Compound; Case; Method; Remark; Result
bare TiSi2 (C54) (001); "reaction Hf(MeCp)2Me2 → C14H19Hf* + H* (by C-H scission; Hf(MeCp)2Me2 = dimethylbis(methylcyclopentadienyl)hafnium), supercell area of 1.57 nm²"; r2SCAN+rVV10; the slab has a lower form; "dTS(C–H) of the bond cleaved in the reaction 1.52 Å; lower bound on the saddle-point imaginary frequency 739 cm⁻¹; zero-point energy difference between the transition state and the separated reactants -0.16 eV"
amorphous Si3N4 with 4.3 NH2 and 4.3 NH per nm², carrying the product of N-H* + Ru(EtCp)(NC4H4) → N-Ru(EtCp)* + pyrrole; H2 adsorbed, 1.16 nm² cell; transition-state theory on HSE06-D3(BJ)//r2SCAN+rVV10; "not checked against measurements; one patch of a glass that a learned potential made; the precursor's own reaction is doubtful; the slab has a lower form"; "Arrhenius activation energy for molecular desorption (250 °C) 0.04 eV; log10 of the molecular desorption rate constant in s⁻¹ at 150 °C 12.5; log10 of the molecular desorption rate constant in s⁻¹ at 250 °C 12.6; log10 of the molecular desorption rate constant in s⁻¹ at 350 °C 12.6; log10 of the molecular desorption rate constant in s⁻¹ at 450 °C 12.6"
TiN(100) (clean surface); "reaction [C5H7O2]* + Mo(C6H6)2 → [C5H7O2]Mo(C6H6)* + C6H6 at a full inhibitor layer of acetylacetone (enol) (bound by Hacac → C5H7O2* + ½ H2; 3.4 per nm²), less one molecule per cell,, 1.78 nm² supercell, gas pressure 10 Pa"; transition-state theory on r2SCAN+rVV10; "not checked against measurements; its electronic state is in doubt; the top may be a constrained point on the way into the layer; with estimated vibrations"; "Arrhenius Ea of the reaction from the adsorbed state at 250 °C 1.27 eV; log10[k(250 °C)/s⁻¹] for the adsorbed precursor state reacting 0.5"
GaN(0001) with 0.75 ML OH + 0.25 ML H2O on the surface Ga atoms; reaction Ru(tmm)(CO)3 → Ru(tmm)(CO)2* + CO (Ru(tmm)(CO)3 = tricarbonyl(trimethylenemethane)ruthenium), supercell area of 1.05 nm²; optB88-vdW//r2SCAN+rVV10; "not checked against measurements; the polar slab has an unscreened field; the slab has a lower form"; "reaction energy from the separated reactants to the adsorbed products 0.65 eV; reaction energy from the separated reactants to the separated products 0.85 eV; energy of desorption of the volatile product 0.20 eV"
disordered RuO2 layer on Ru(0001), with 3.8 OH per nm² (a model of ruthenium's native oxide) versus amorphous Si3N4 with 4.3 NH2 and 4.3 NH per nm²; initial uptake of tris(acetylacetonato)ruthenium with no inhibitor, precursor pressure of 10 Pa; transition-state theory on optB88-vdW//r2SCAN+rVV10 (no better than guessing on published processes); "r2SCAN+rVV10 missed its lab check on sticking probabilities; first steps on ideal surfaces, not a film's selectivity; one patch of a glass that a learned potential made; the limits are for a further step that takes 1 s or no time; the slab has a lower form; this approach missed its lab check on selectivity; uptake on oxidised Ru may be too low"; "lower bound on log₁₀(r_Ru,ox/r_Si3N4) for oxidized Ru at 150 °C 9.2; upper limit of log10 of the uptake rate on oxidised Ru over that on Si3N4 at 150 °C 10.5"
Si0.5Ge0.5(100), with OH on each dimer's Si and H on its Ge, on alternate sides of the row; reaction Ge-H* + MoO2Cl2 → Ge-(MoO2Cl2·H)*, 1.22 nm² cell; optB88-vdW//r2SCAN+rVV10; "r2SCAN+rVV10 missed its lab check on barriers; one random arrangement of the alloy"; TS energy relative to separated reactants -0.25 eV
bare Cu(100); "bis(ethylcyclopentadienyl)ruthenium adsorbed on a full inhibitor layer of butanethiol (bound by BuSH → C4H9S* + ½ H2; 5.9 per nm²), 1.01 nm² cell"; transition-state theory on rev-vdW-DF2//r2SCAN+rVV10; "not checked against measurements; crowded by its periodic images; with estimated vibrations"; log10 of the molecular desorption rate constant in s⁻¹ at 150 °C 11.9
m-HfO2(-111) with surface hydroxyls present as bridging OH (2.3 nm⁻²) and terminal OH (2.3 nm⁻²); MoF6 adsorbed, supercell area of 1.31 nm²; r2SCAN+rVV10; "includes a rearrangement of the surface; the adsorbed molecule has a nearly broken bond; the reference surface relaxed to a lower form"; "change in surface dipole moment per simulation cell upon adsorption (positive when its positive end faces outward) -0.57 e Å; zero-point energy correction to the adsorption energy 0.06 eV; entropy of adsorption in the harmonic approximation at 250 °C and 1 bar -207 J/(mol K)"
bare Mo(110); "tris(tert-butoxy)(hydroxy)silane adsorbed on a full inhibitor layer of (dimethylamino)trimethylsilane (bound by SiMe3(NMe2) → SiC5H14N* + ½ H2; 2.0 per nm²), less one molecule per cell,, 1.54 nm² cell, gas at 10 Pa"; transition-state theory on r2SCAN+rVV10; "not checked against measurements; with estimated vibrations"; log10(equilibrium coverage) of the molecularly adsorbed species at 250 °C, as a fraction of sites and with reactions neglected -3.4
bare W(110); "reaction Hf(OiPr)4 → C12H27HfO4* + H* (by C-H scission; Hf(OiPr)4 = tetraisopropoxohafnium) at a full inhibitor layer of aniline (bound by aniline → C6H6N* + ½ H2; 2.7 per nm²), 1.48 nm² cell, gas at 10 Pa"; transition-state theory on rev-vdW-DF2//r2SCAN+rVV10; "not checked against measurements; with estimated vibrations"; log10[k(250 °C)/s⁻¹] for the adsorbed precursor state reacting -1.9
clean (0001) facet of Ru; "reaction [C8H18O3P]* + Ru(tmm)(CO)3 → [C8H18O3P]Ru(tmm)(CO)2* + CO (Ru(tmm)(CO)3 = tricarbonyl(trimethylenemethane)ruthenium) at a full inhibitor layer of octylphosphonic acid (bound by OctPO3H2 → PC8H18O3* + ½ H2; 5.7 per nm²), less one molecule per cell,, supercell area of 1.57 nm²"; r2SCAN+rVV10; "not checked against measurements; from a constrained structure, not a true saddle; the reference layer relaxed to a lower form"; "TS energy relative to separated reactants 4.27 eV; energy barrier with respect to the adsorbed state 4.86 eV"
dimerized Ge(100)-(2×1) surface saturated with one H atom per dimer atom; B2H6 adsorbed, supercell area of 1.28 nm²; rev-vdW-DF2//r2SCAN+rVV10; not checked against measurements; molecular ΔE_ads (negative for binding) -0.20 eV
(0001) facet of wurtzite-type ZnO bearing 5.6 bridging hydroxyl (OH) groups per square nanometer; reaction O-H* + MoF6 → O-MoF5* + HF (with that O pulled off the surface in the product's settled form), supercell area of 1.08 nm²; HSE06-D3(BJ)//r2SCAN+rVV10; "r2SCAN+rVV10 missed its lab check on barriers; the polar slab has an unscreened field; the saddle may be that of another motion"; "TS energy relative to separated reactants -2.40 eV; largest local barrier along the path, from an on-path minimum 1.33 eV"
amorphous Ta2O5 with adsorbed O-Ru(EtCp)* (OH density 4.7 per nm²) from the reaction of Ru(EtCp)(NC4H4) with O-H* that releases pyrrole (C4H4NH); reaction Ru(EtCp)* + H2 → RuH* + EtCpH, supercell area of 1.27 nm²; r2SCAN+rVV10; "one patch of a glass that a learned potential made; the slab has a lower form"; zero-point energy difference between the transition state and the separated reactants 0.21 eV
amorphous Al2O3 with 7.2 OH per nm²; "reaction [C6H5FN]* + MoCl5 → Cl* + [C6H5FN]MoCl4 at a full inhibitor layer of FC6H4NH2 (bound by FC6H4NH2 + OH* → C6H5NF* + H2O; 3.6 per nm²), 1.11 nm² cell, gas at 10 Pa"; transition-state theory on r2SCAN+rVV10; "not checked against measurements; from a constrained structure, not a true saddle; one patch of a glass that a learned potential made; the adsorbed precursor is ionized, so this holds only at about one per cell; the constraint may raise the top; the slab has a lower form; with estimated vibrations"; "Arrhenius Ea of the reaction from the adsorbed state at 400 °C 1.65 eV; log10 of the forward prefactor in s⁻¹ at 400 °C, with the adsorbed state as the initial state 10.3; log10[k(400 °C)/s⁻¹] for the adsorbed precursor state reacting -2.0"
wurtzite CoO(0001) with 5.7 bridging OH per nm² (a model of cobalt's native oxide); reaction Ru(PhEt)(Et-chd) → Ru(PhEt)* + Et-chd (Ru(PhEt)(Et-chd) = (1-ethyl-1,4-cyclohexadiene)(ethylbenzene)ruthenium), 1.40 nm² cell; optB88-vdW//r2SCAN+rVV10; "r2SCAN+rVV10 missed its lab check on barriers; a lower path may exist; this method nearly closes the oxide's gap"; TS energy relative to separated reactants -0.12 eV
bare cubic TaN(100), distorted; "reaction HfCl4 → HfCl3* + Cl* at a full inhibitor layer of (dimethylamino)trimethylsilane (bound by SiMe3(NMe2) → SiC5H14N* + ½ H2; 1.9 per nm²), less one molecule per cell,, 1.54 nm² cell, gas at 10 Pa"; transition-state theory on optB88-vdW//r2SCAN+rVV10; "not checked against measurements; its electronic state is in doubt; the ideal slab's distortion is peculiar to this cell; with estimated vibrations"; "Arrhenius Ea of the reaction from the adsorbed state at 250 °C 0.56 eV; log10[k(250 °C)/s⁻¹] for the adsorbed precursor state reacting 7.7; log10 of the rate constant of the reverse reaction in s⁻¹ at 250 °C 7.5; log10 of the forward turnover frequency in s⁻¹ at 250 °C, neglecting the reverse reaction 4.1"
dimerized Si(100)-(2×1) surface saturated with one H atom per dimer atom; "reaction Hf(OiPr)4 → HfC12H28O4(H)* (in which the surface's Si-H bond parts, with what it took from the surface in brackets; Hf(OiPr)4 = tetraisopropoxohafnium), 2.36 nm² supercell, gas pressure 10 Pa"; transition-state theory on optB88-vdW//r2SCAN+rVV10; "r2SCAN+rVV10 missed its lab check on sticking probabilities; with estimated vibrations"; log10[k(250 °C)/s⁻¹] for the adsorbed precursor state reacting 2.9
a-TiO2 with a surface OH coverage of 4.1 per nm²; "TiCl4 adsorbed on a full inhibitor layer of acetylacetone (enol) (bound by Hacac + OH* → C5H7O2* + H2O; 2.0 per nm²), supercell area of 1.46 nm²"; optB88-vdW//r2SCAN+rVV10; "not checked against measurements; one patch of a glass that a learned potential made"; molecular ΔE_ads (negative for binding) -1.20 eV
α-cristobalite SiO2(101) (Si-H coverage 4.9 nm⁻²); reaction Mo(CO)6 → Mo(CO)5* + CO, supercell area of 1.63 nm²; HSE06-D3(BJ)//r2SCAN+rVV10; not checked against measurements; "reaction energy from the separated reactants to the adsorbed products 0.66 eV; reaction energy from the separated reactants to the separated products 0.82 eV; energy of desorption of the volatile product 0.15 eV"
bare W(110) vs. amorphous Si3N4 (4.3 nm⁻² NH2, 4.3 nm⁻² NH); initial uptake of triisobutylaluminium with no inhibitor, precursor pressure of 10 Pa; transition-state theory on optB88-vdW//r2SCAN+rVV10 (no better than guessing on published processes); "r2SCAN+rVV10 missed its lab check on sticking probabilities; first steps on ideal surfaces, not a film's selectivity; one patch of a glass that a learned potential made; the slab has a lower form; this approach missed its lab check on selectivity; uptake on Si3N4 is rough; uptake on W(110) may be too high"; "base-10 logarithm of the uptake rate on W(110) relative to Si3N4 at 150 °C 0.0; base-10 logarithm of the uptake rate on W(110) relative to Si3N4 at 250 °C 0.9"
amorphous MoO3 with 4.1 OH per nm² (a model of molybdenum's native oxide); "reaction [C5H4N]H* + Ru(EtCp)2 → [C5H4N]Ru(EtCp)* + EtCpH (Ru(EtCp)2 = bis(ethylcyclopentadienyl)ruthenium) at a full inhibitor layer of pyridine (bound by pyridine → C5H4N* + H*; 2.0 per nm²), 1.46 nm² cell"; rev-vdW-DF2//r2SCAN+rVV10; "not checked against measurements; a structure isn't fully relaxed; from a constrained structure, not a true saddle; its electronic state is in doubt; one patch of a glass that a learned potential made"; "TS energy relative to separated reactants 2.15 eV; energy barrier with respect to the adsorbed state 3.12 eV"
a-InGaZnO4 with a surface OH coverage of 6.9 per nm²; "reaction Hf(OtBu)4 → Hf(OtBu)3* + OtBu* (with one of the surface's OH pulled off it and onto the Hf in the product's settled form; Hf(OtBu)4 = tetrakis(tert-butoxo)hafnium), supercell area of 2.33 nm²"; HSE06-D3(BJ)//r2SCAN+rVV10; "r2SCAN+rVV10 missed its lab check on barriers; a lower path may exist; includes a rearrangement of the surface; one patch of a glass that a learned potential made; the adsorbed molecule has a nearly broken bond; the slab has a lower form"; energy barrier with respect to the adsorbed state 1.56 eV
amorphous WO3 with 4.1 OH/nm² (model of the native oxide on W); "reaction O-[C6H11]* + MoO2Cl2 → O-MoOCl2(O[C6H11])* at a full inhibitor layer of 3-hexyne (bound by hexyne + H* → C6H11*; 2.7 per nm²), supercell area of 1.46 nm²"; HSE06-D3(BJ)//r2SCAN+rVV10; "not checked against measurements; a surface atom is drawn up, over an unknown barrier; one patch of a glass that a learned potential made"; reaction energy from the separated reactants to the adsorbed products 0.38 eV